First-principles data

At the r2SCAN level, rhombohedral Sn₂Ni₂NbY [R3m] shows a formation energy of -0.56 eV per atom.

According to r2SCAN, orthorhombic AgSc₃O [Imma] (temperature: 300) (remark: without scattering by electrons; metallic, and in good metals electrons carry most of the heat; the lattice part leaves out scattering by electrons, so may be too high) has a lattice thermal conductivity in its best direction at 300 K by the Boltzmann equation in r2SCAN of 7.48 W/(m K), a mean lattice thermal conductivity with one isotope of each element at 300 K by the Boltzmann equation in r2SCAN of 6.77 W/(m K), a lattice thermal conductivity along a at 300 K by the Boltzmann equation in r2SCAN of 7.48 W/(m K), a lattice thermal conductivity along b at 300 K by the Boltzmann equation in r2SCAN of 6.33 W/(m K) and a lattice thermal conductivity along c at 300 K by the Boltzmann equation in r2SCAN of 6.45 W/(m K).

At the isotropic Eliashberg theory in r2SCAN level, cubic ordered Zr₀.₂₅Ti₀.₇₅N [Pm3̄m] shows a superconducting temperature by isotropic Eliashberg theory of 14.9 K.

At the r2SCAN level, a (212) slab of tetragonal In₃Fe [P4₂/mnm] shows a surface energy of 0.75 J/m².

At the r2SCAN level, a (101) slab of orthorhombic NiSm₃Si₂ [Pnma] shows a surface energy of 0.96 J/m².

At the Boltzmann equation in r2SCAN+U, with O's mass set to 162 level, orthorhombic vanadium monoxide [Pmmn] (temperature: 300, mass of: O, mass: 162.0) (remark: without scattering by spins) shows a mean lattice thermal conductivity at 300 K by the Boltzmann equation in r2SCAN+U, with one element's mass changed of 27.86 W/(m K), a lattice thermal conductivity in its best direction at 300 K by the Boltzmann equation in r2SCAN+U, with one element's mass changed of 30.21 W/(m K), a lattice thermal conductivity in its worst direction at 300 K by the Boltzmann equation in r2SCAN+U, with one element's mass changed of 25.16 W/(m K), a ratio of the best direction's lattice thermal conductivity to the worst's at 300 K by the Boltzmann equation in r2SCAN+U, with one element's mass changed of 1.20, a mean lattice thermal conductivity with one isotope of each element at 300 K by the Boltzmann equation in r2SCAN+U, with one element's mass changed of 27.99 W/(m K) and a lattice thermal conductivity along a at 300 K by the Boltzmann equation in r2SCAN+U, with one element's mass changed of 30.21 W/(m K).

At the G0W0@r2SCAN level, orthorhombic Au₂Mg [Cmcm] shows a lifetime of electrons at 2 eV by G0W0 of 16.3 fs, an inelastic mean free path of electrons at 2 eV by G0W0 of 20.3 nm, an inelastic mean free path of electrons at 5 eV by G0W0 of 3.72 nm, a lifetime of holes at 2 eV by G0W0 of 14.7 fs and an inelastic mean free path of holes at 2 eV by G0W0 of 11.6 nm.

According to spin-polarised G0W0@r2SCAN+U (with r2SCAN+U's spin-orbit coupling added), ferrous pseudobrookite (iron dititanate) (start: r²SCAN+U) has a margin from the conduction edge up to the lowest empty d level by G0W0 from r2SCAN+U with spin-orbit coupling of 0.00 eV.

According to phonons at Γ and the response to a field (r2SCAN), orthorhombic GaY₃O₆ [Cmc2₁] has a static permittivity, as AMSET was given it of 13.4 and a polar phonon's effective energy of 68 meV.

According to Boltzmann equation in r2SCAN, orthorhombic Zn₂MgS₃ [Cmc2₁] has a share of the lattice thermal conductivity that is tunnelling between modes at 300 K by the Boltzmann equation in r2SCAN of 0.90 %, a ratio of the best direction's lattice thermal conductivity to the worst's at 300 K by the Boltzmann equation in r2SCAN of 1.16, a lattice thermal conductivity in its worst direction at 300 K by the Boltzmann equation in r2SCAN of 14.50 W/(m K), a mean width of the phonons, as a share of their frequency, at 300 K by the Boltzmann equation in r2SCAN of 1.33 % and a mean lattice thermal conductivity in r2SCAN at 300 K of 15.6 W/(m K).

At the r2SCAN's bands fitted to HSE06's (with spin-orbit coupling) level, Cu2CdGeTe2Se2 [Fmm2] (temperature: 600, bands: hse06, doping: 19) shows a band gap of the bands used, in HSE06 with spin-orbit coupling, negative for an overlap of 0.51 eV.

According to Meep, on r2SCAN, rhombohedral Sc₆SbO₁₂ [R3̄] has a wire-grid extinction ratio at 193 nm of 30.5 dB and a wire-grid transmittance at 193 nm of 18 %.

At the DD-r2SCANH with spin-orbit coupling level, Pb2UO2(PO4)2 [P-1] shows an excess of the least direct gap over the band gap by DD-r2SCANH of 0.00 eV.

According to r2SCAN, from the optical spectrum, D019 GaMn₃ has a plasma energy of the free electrons of 2.79 eV.

According to HSEsol, CsErZnTe3 [Cmcm] has an electronic permittivity of 5.97, a lowest optical vibration at Γ of 26 cm⁻¹ and a highest vibration at Γ, with the longitudinal shift of 201 cm⁻¹.

According to Boltzmann equation in r2SCAN, orthorhombic MnBa₂Te₃ [Pnma] (temperature: 500, grain: 50) (remark: without scattering by spins) has a mean lattice thermal conductivity at 500 K by the Boltzmann equation in r2SCAN of 0.73 W/(m K), a lattice thermal conductivity in its worst direction at 500 K by the Boltzmann equation in r2SCAN of 0.59 W/(m K), a ratio of the best direction's lattice thermal conductivity to the worst's at 500 K by the Boltzmann equation in r2SCAN of 1.67 and a mean lattice thermal conductivity in grains of 50 nm at 500 K by the Boltzmann equation in r2SCAN of 0.590 W/(m K).

According to r2SCAN, GaAlAsP [I212121] has a shear modulus of 50 GPa and a Young's modulus of 125 GPa.

At the HSE06 level, monazite-type bismuth phosphate (temperature: 300) shows a lattice thermal conductivity along c at 300 K by the Boltzmann equation in HSE06 of 1.29 W/(m K).

According to PBEsol, monoclinic Ga₄CaO₇ [C2/c] (temperature: 300) has a lattice thermal conductivity along c at 300 K by the Boltzmann equation in PBEsol of 7.19 W/(m K).

In the lab, Cs2AgSbBr6 (Fm-3m) shows a band gap of 1.64 eV (double perovskite, indirect). At the HSE06 level, cesium silver antimony bromide double perovskite shows a calculated band gap of 1.48 eV.

At the DD-RSH-CAM with spin-orbit coupling level, Ca4Te3S [P-4m2] shows a calculated band gap of 4.10 eV.

At the Boltzmann equation in PET-MAD, on a structure that the potential relaxed and DFT didn't, with Na's mass set to 107.9 level, rhombohedral AlGaNa₂O₄ [R3̄m] (temperature: 300, mass of: Na, mass: 107.9) shows a share of the lattice thermal conductivity that is tunnelling between modes at 300 K by the Boltzmann equation in a learned potential, with one element's mass changed of 2.45 %, a share of the heat-carrying phonons' scattering that is by four-phonon collisions at 300 K by the Boltzmann equation in a learned potential, with one element's mass changed of 8.4 %, a free path beyond which half of the heat is carried at 300 K by the Boltzmann equation in a learned potential, with one element's mass changed of 18.3 nm, a lattice thermal conductivity along a at 300 K by the Boltzmann equation in a learned potential, with one element's mass changed of 14.39 W/(m K), a lattice thermal conductivity along b at 300 K by the Boltzmann equation in a learned potential, with one element's mass changed of 14.39 W/(m K) and a lattice thermal conductivity along c at 300 K by the Boltzmann equation in a learned potential, with one element's mass changed of 7.99 W/(m K).

At the r2SCAN+rVV10 level, monoclinic LaCO [C2/m] shows a volume of 17.1 Å³ per atom.

According to r2SCAN+rVV10, Ta2NbTe6 [C2/m] has a shear modulus of 26 GPa and a Young's modulus of 65 GPa.

According to HSE06, monoclinic ErCs₃Te₃ [C2/m] (remark: 4f levels left out) has a calculated least direct gap of 2.90 eV and a calculated band gap with spin-orbit coupling of 2.73 eV.

At the phonons alone in r2SCAN, at 300 K level, orthorhombic Al₆Pd₅ [Immm] shows a mean free path of electrons at 300 K in r2SCAN of 11.8 nm.

According to HSE06, PbBeGeO4 [Cm] has a calculated least direct gap of 5.23 eV.

At the HSE06 level, monoclinic tin(II) phosphate [P2₁/c] shows a calculated band gap of 4.35 eV.

According to r2SCAN with the coupling to phonons, rhombohedral PtBa₂ [R3̄m] has a Sommerfeld coefficient γ in r2SCAN of 3.70 mJ/(mol K²).

At the r2SCAN level, CrV2Te4 [Cm] shows a density of 6.35 g/cm³, an energy above competing phases of 2 meV/atom, a cohesive energy of 3.69 eV/atom and a states at Fermi level of 0.35 per eV per atom.

At the r2SCAN level, HfNiAu [I4mm] shows a formation energy of -0.55 eV per atom.

At the r2SCAN level, tetragonal ordered CdSe₀.₅S₀.₅ [I4̄2d] (temperature: 300) shows a lattice thermal conductivity along c at 300 K by the Boltzmann equation in r2SCAN of 8.11 W/(m K).